Computed values

Task: estimate the r²SCAN+rVV10 result for Cu2HgSnTe2S2 in C2.
Answer: root-mean-square displacement of sulfur atoms along a at 298 K 0.107 Å, √⟨u_b²⟩ of S at 298 K 0.112 Å and rms displacement of S along c at 298 K 0.112 Å

Q: What does r2SCAN give for RbGa3 in I-4m2?
A: The rms displacement of Rb along c at 298 K is 0.133 Å, the rms thermal displacement of Rb atoms normal to the c axis at 298 K is 0.141 Å, the rms displacement of Ga along c at 298 K is 0.101 Å and the rms thermal displacement of Ga atoms normal to the c axis at 298 K is 0.109 Å.

Task: estimate the r2SCAN result for Cu2InAlSeS3 in P1.
Answer: root-mean-square displacement of copper atoms along a at 298 K 0.128 Å, √⟨u_b²⟩ of Cu at 298 K 0.131 Å, rms displacement of Cu along c at 298 K 0.127 Å, root-mean-square displacement of indium atoms along a at 298 K 0.103 Å, √⟨u_b²⟩ of In at 298 K 0.102 Å and rms displacement of In along c at 298 K 0.102 Å

Q: What does r2SCAN give for BaRhTeO6 in P312?
A: The rms displacement of O along c at 298 K is 0.100 Å and the rms thermal displacement of O atoms normal to the c axis at 298 K is 0.093 Å.